Calculated properties

According to RPBE-D3//r2SCAN+rVV10, Mo(NtBu)2(NMe2)2 adsorbed on α-cristobalite SiO2(101) with 2.4 OSiMe3 and 2.4 OH per nm² (coverage 0.61 per nm², intact) (remark: not checked against measurements; one of several forms of this termination) has an E_slab+ads − E_slab − E_ads,free of -0.84 eV.
At the HSE06-D3//r2SCAN+rVV10 level, W(NtBu)2(NMe2)2 adsorbed on amorphous Al2O3 with 7.2 OH per nm² (coverage 0.45 per nm², intact) (remark: not checked against measurements; one small patch, and a learned potential made the glass; the surface is metastable, as it has a lower form; at best metastable, as a reacted form is lower in r2SCAN+rVV10) shows an E_slab+ads − E_slab − E_ads,free of -1.57 eV.
According to r2SCAN+rVV10, HF adsorbed on Br-terminated Si(100)-(2×1) with one Br per dimer atom (coverage 0.85 per nm², intact) (remark: not checked against measurements) has an E_slab+ads − E_slab − E_ads,free of -0.25 eV.
According to r2SCAN+rVV10, MeCHO adsorbed on Mo(110), with half a layer of O in threefold hollows (2×1) (coverage 0.89 per nm², intact) (remark: not checked against measurements) has an E_slab+ads − E_slab − E_ads,free of -1.57 eV.
At the rev-vdW-DF2 level, TaCl5 adsorbed on bare Rh(111) (coverage 1.01 per nm², intact) (remark: the same calculation in r2SCAN+rVV10 missed its lab check) shows an E_slab+ads − E_slab − E_ads,free of -2.99 eV.
According to r2SCAN+rVV10, W(CO)6 adsorbed on bare monoclinic HfO2(-111) (coverage 0.76 per nm², intact) (remark: not checked against measurements) has an E_slab+ads − E_slab − E_ads,free of -1.52 eV.
According to r2SCAN+rVV10, atomic H adsorbed on TiN(111), with a full layer of NH in the places of the next N (coverage 1.08 per nm²) (remark: not checked against measurements; an idealized termination) has an E_slab+ads − E_slab − E_ads,free of -2.10 eV and an adsorption energy using one-half the total energy of free H2 as the zero of 0.23 eV.
According to RPBE//rev-vdW-DF2, IrH(PF3)4 on O-precovered Ir(111) (5.0 O/nm²) (1.61 nm² cell) (remark: the same calculation in rev-vdW-DF2 missed its lab check on clean surfaces) has a chemisorption or physisorption energy (negative if bound) of 0.45 eV.